DFT results

According to r2SCAN meta-GGA, $\mathrm{Ti_{Hf}}$-$\mathrm{H_{i}}$ in baddeleyite-type HfO$_{2}$ (charge +1, atom: Hf with 7 O at 2.06 to 2.21 Å and 1 H at 2.46 Å, 2.5 Å from the defect) has a Bader charge of Hf (ground state) of 2.65 e and a change in the Bader charge of Hf (from the perfect crystal) of 0.00 e.